Q: What does ωB97M-V/SMD//B3LYP-D4 give for the first transition state in the aqueous cleavage of the Si-F bond of Si(OH)3-F by NH3 (3 further explicit waters, etchant at 1 mol/L, associative path; at this point: Si-N forms)?
A: The Si-F Wiberg bond order (bond to the leaving group) is 0.57, the IAO atomic charge at the Si centre is 1.96 e, the IAO charge on the leaving F is -0.62 e and the Wiberg bond index of the forming Si–N bond is 0.14.

Q: What does ωB97M-V/SMD//B3LYP-D4 give for the second transition state in the aqueous cleavage of the Si-F bond of Si(OSiH3)2(OH)-F (a cluster model of fluorinated SiO2) by acid hydrolysis with H3O⁺ (3 further explicit waters, etchant at 1 mol/L, associative path; at this point: Si-F breaks and H transfer)?
A: The Si-F Wiberg bond order (bond to the leaving group) is 0.21, the IAO atomic charge at the Si centre is 1.93 e and the IAO charge on the leaving F is -0.53 e.

Q: What does ωB97M-V/SMD//B3LYP-D4 give for the first intermediate in the aqueous cleavage of the Si-F bond of Si(OSiH3)3-F (a cluster model of fluorinated SiO2) by water (helped by H3PO4) (3 further explicit waters, etchant at 1 mol/L, associative path; at this point: adduct)?
A: The Si-F Wiberg bond order (bond to the leaving group) is 0.50, the IAO atomic charge at the Si centre is 1.91 e and the IAO charge on the leaving F is -0.61 e.

Task: estimate the ωB97M-V/SMD//B3LYP-D4 result for the second transition state in the aqueous cleavage of the Si-F bond of SiH2(SiH3)-F (a cluster model of silicon after a halogen's etch) by water (3 further explicit waters, in pure water, associative path; at this point: 2 H transfers).
Answer: Si-F Wiberg bond order (bond to the leaving group) 0.35, IAO atomic charge at the Si centre 0.91 e and IAO charge on the leaving F -0.67 e